compound; space group; case; functional; remark; result
(110) MgF₂; -; ligand transfer F* + SiHCl(CH3)2 → H* + SiFCl(CH3)2, which hands H to a top Mg atom (originally bonded to 5 F), cell area 1.58 nm²; r²SCAN+rVV10; not checked against measurements; "E_ads before reaction (negative = bound) -1.01 eV; reaction energy to the adsorbed products, referenced to the separated reactants, excluding desorption 0.57 eV"
•As(Ga2As) dangling bond near the Al₂O₃/GaAs(001) interface with As termination; -; 1.6 Å into the GaAs from interface 2, the lower As-terminated (001) face of GaAs against Al2O3, total charge +1, reaction: As-H → bare As + H in a nearby bond; DFT (r2SCAN); "one path at one site in one model; the bonds that change differ from those named; only H's modes are counted; not checked against measurements"; "zero-point vibrational energy (ZPVE) correction to the forward barrier height, with H -0.091 eV; zero-point energy of the transition state minus that of the reactant state, with deuterium -0.064 eV; ZPE(transition state) − ZPE(final state) for hydrogen -0.099 eV; ZPE correction to the reverse activation energy (D) -0.070 eV; zero-point energy contribution to ΔE of reaction, with hydrogen 0.008 eV; reaction ZPE change, products minus reactants, with D 0.006 eV"
initially bare Mo(211), after adsorbing 1.0 N per nm²; -; reaction N(g) → N(surface), 0.97 nm² cell; rev-vdW-DF2//r²SCAN+rVV10; "r2SCAN+rVV10 missed its lab check; r2SCAN+rVV10's magnetism here may be an artefact"; average ΔE of reaction over the coverage range from zero to the present coverage -6.61 eV
wurtzite AlN; P63mc; Mg on Al's site, net spin 1 μB at charge 0 and 0 μB at charge -1; HISS; such barriers missed their lab check, and real ones can be far lower; activation barrier for capture of a hole at charge -1, Marcus model 0.01 eV
a-InGaZnO (In:Ga:Zn = 4:1:1); -; "In atom (bonded to 6 O; 3.36 Å from the defect) at an O vacancy holding two H (charge 0; as two H on metals; the missing O was bonded to 3 In and 1 Zn; nearest metals In at 2.2 Å, Zn at 2.2 Å, In at 2.3 Å, In at 2.5 Å and Ga at 3.2 Å)"; DFT (r2SCAN); "not checked against measurements; a learned potential made the glass; with the core hole its sign may differ"; "In 1s binding energy shift in the initial-state approximation, relative to the In mean in the pristine film -0.55 eV; In 1s binding energy shift in the initial-state approximation, relative to the same atom without the defect 0.03 eV"
amorphous InGaO_x (In/Ga = 1/2); -; "Ga atom (bonded to 5 O; 3.60 Å from the defect) at interstitial H (charge -1; as a hydroxyl; nearest metals Ga at 2.4 Å, In at 2.7 Å, Ga at 2.8 Å, Ga at 3.1 Å and Ga at 3.2 Å)"; LAK on r²SCAN geometries; "such values missed their lab check; a learned potential made the glass; metals trap two of the electrons, and in HSE06 such forms are almost never as stable as charge +1; includes a lasting rearrangement of the glass"; gallium-71 quadrupolar coupling C_Q 6.5 MHz
B diffusing along the Σ11 (113)[11̄0] STGB of fcc Cu; -; -; RPBE; the same calculation in r2SCAN missed its lab check; E_seg relative to the most stable bulk Cu site (negative = bound) -0.96 eV
Si–H bond-breaking reaction of Si(SiH₃)₃–H, a cluster model for Si, with F⁻(aq); -; no explicit water beyond the model, etchant concentration 1 mol·L⁻¹, associative mechanism; ωB97M-V/SMD//B3LYP-D4; "this method missed its lab check; the change with temperature is unreliable; rough, as its top isn't a saddle; with so few waters the barrier may be far off"; "free energy of activation ΔG_act (80 °C, max. rise from reactants or any prior minimum) 96.5 kJ/mol; log10 of the Eyring rate constant per bond (s⁻¹) at 80 °C and 1 M etchant -1.4"
YAG (yttrium aluminum garnet); -; Rh substitutional on Y (Rh_Y); hybrid DFT (HSE06); -; free-to-bound emission linewidth at room temperature (electron capture in charge state 0) 0.81 eV
gas-phase ion-pair formation e⁻ + Ti(NMe2) → Ti⁻ + NMe2⁺ (rearranged) + e⁻; -; -; CCSD(T)//ωB97X-D3(BJ); "not checked against measurements; a ground state's spin is unsure"; E_th (thermochemical, 0 K) 8.65 eV
α-Al2O3; R-3c; Ga on Al's site next to interstitial Cu, charge 0, spin 1/2, about C3 symmetry, nucleus: Ga with 3 O at 1.91 to 1.92 Å and 1 Cu at 2.10 Å, part of the defect and with the most spin; hybrid DFT (HSE06); this charge is never the stable one; "C_Q(⁶⁹Ga) -51.7 MHz; asymmetry of the EFG tensor 0.00; ∫(ρ↑ − ρ↓) dV over the atom's Voronoi cell 0.337 electrons; s-projected spin magnetization within the atom's PAW sphere 0.279 electrons; spin-up minus spin-down p occupation in the atom's PAW sphere 0.088 electrons; d-projected spin magnetization within the atom's PAW sphere -0.003 electrons"
the reaction CH3CH2C* → CH3CHC* + H* on Al/Cu-terminated η2-CuAl(001) (axes b < c < a); -; -; harmonic transition-state theory on optB88-vdW//rev-vdW-DF2; the same calculation in rev-vdW-DF2 missed its lab check on barriers; "log10 of the forward rate constant in s⁻¹ at 200 °C 2.4; log10 of the forward rate constant in s⁻¹ at 300 °C 4.2; log10 of the forward rate constant in s⁻¹ at 400 °C 5.5; log10 of the reverse rate coefficient in s⁻¹ per surface site at 300 °C, for unit coverages of the reacting species 4.4"
monoclinic zirconium oxide; -; N–Nb defect pair (N_O–Nb_Zr), defect charge +1, S = 1/2, O position (3 × Zr, d_avg = 2.09 Å), ~C1 point symmetry; PBEsol on HSE06 geometries; this charge is never the stable one; "summed spin population Σρ(N) 0.74 electrons; summed spin population Σρ(Nb) -0.02 electrons; summed spin population Σρ(O) 0.28 electrons; summed spin population Σρ(Zr) 0.00 electrons"
CH₂C(O)O on Rh(100); -; -; rev-vdW-DF2; -; "minimum bond length from adsorbed-species carbon to surface rhodium 2.13 angstrom; minimum bond length from adsorbed-species oxygen to surface rhodium 2.07 angstrom; C–H bond length in the adsorbate 1.09 angstrom; C–C bond length in the adsorbate 1.45 angstrom; longest intra-adsorbate C-O bond length 1.34 angstrom"
[Zn(C₅H₇O₂)(H₂O)₄]⁺(aq) + C₅H₇O₂⁻(aq) ⇌ [Zn(C₅H₇O₂)₂(H₂O)₂](aq) + 2 H₂O; -; ligand, in any protonation state: acetylacetonate; PBE0-D3(BJ)/SMD//B3LYP-D4 with no outer waters; "the same calculation in ωB97M-V/SMD missed its lab check; the method's mean absolute error on like measurements is 10.0 log units"; binding constant expressed as log10 K at 25 °C 11.1
nickel monoaluminide; Pm3̄m, no. 221; F randomly substituted for Ni, 12% of Ni sites, equivalent to 6.1 per 100 total lattice sites, no thermal vibrations, isotropic average; PBEsol + Kubo-Greenwood; many defects may have changed form on relaxing; "residual resistivity ρ_0 59.4 μΩ-cm; specific residual resistivity of the defects ρ_0/c 9.7 μΩ cm per % of sites"
first transition state in the aqueous cleavage of the Si-Si bond of SiF3-SiH3 (a cluster model of silicon) by water (helped by H3PO4); -; "3 further explicit waters, etchant at 1 mol/L, associative path; at this point: Si-O forms and 2 H transfers"; ωB97M-V/SMD//B3LYP-D4; -; "Si(central)–Si(leaving) Wiberg index 0.90; q_IAO(central Si) 1.65 e; charge of the departing Si atom in the intrinsic atomic orbital basis 0.29 e; Wiberg index of the developing Si···O bond 0.43"
reaction of Ir(OH)₃F₃ with H₂O to form Ir(OH)₄F₂ and HF in the gas phase; -; -; ωB97M-V//ωB97X-D3(BJ); -; "Eckart transmission coefficient for the highest-energy transition state at 100 °C 1; Eckart transmission coefficient for the highest-energy transition state at 200 °C 1; Eckart transmission coefficient for the highest-energy transition state at 300 °C 1; Eckart transmission coefficient for the highest-energy transition state at 400 °C 1"
C₂H₅ abstraction from adsorbed Al(C2H5)2(Cp), giving Al(C2H5)(Cp)* + C₂H₅*, on Al/Ru-terminated RuAl(110); -; -; RPBE//rev-vdW-DF2; the top lies below the separated reactants or products; TS energy vs. gas-phase reactant -0.90 eV
amorphous InGaO_x (In/Ga = 2/1); -; "O atom (bonded to 3 In and 1 Ga; 2.41 Å from the defect) at an O vacancy holding two H (charge 0; as two H on metals; the missing O was bonded to 1 In and 2 Ga; nearest metals Ga at 2.0 Å, Ga at 2.1 Å, In at 2.4 Å, In at 2.9 Å and Ga at 3.6 Å)"; HSE06 on r²SCAN geometries; "such values missed their lab check; a learned potential made the glass"; oxygen-17 quadrupolar coupling C_Q -2.57 MHz
hafnium disilicide; Cmcm, no. 63; free-standing wire, 0.82 nm across and running along [001],, 12 atoms per unit cell, composition Hf₄Si₈, competing nonmagnetic solution; RPBE on rescaled r²SCAN geometries; "not checked against measurements; functionals differ widely on its moments; another spin state competes"; Sharvin conductance per unit area for current along the wire axis at room temperature 0.505 ×10¹⁵ S/m²
lone antimony atom on a free-standing one-layer GaS membrane with one missing S atom in the top face; -; -; RPBE on r²SCAN+rVV10 geometries; "not checked against measurements; may not be converged"; through-plane migration barrier across the sheet from the deepest site 3.17 eV
gaseous Co(iPr-amd)2; -; name: bis(N,N'-diisopropylacetamidinato)cobalt; B2GP-PLYP-D3(BJ)//ωB97X-D3(BJ); not checked against measurements; adiabatic ionization potential 6.50 eV
zirconium disilicide; Cmcm, no. 63; P interstitial (Pᵢ), P kicks out one Si and occupies its site, P2 partial pressure of 1 bar, neglecting compound formation; RPBE on rescaled r²SCAN geometries; not checked against measurements; "log10 of the equilibrium concentration of dissolved P in atoms per host atom at 100 °C -35.1; log10 of the equilibrium concentration of dissolved P in atoms per host atom at 400 °C -21.4; log10 of the equilibrium concentration of dissolved P in atoms per host atom at 800 °C -15.0"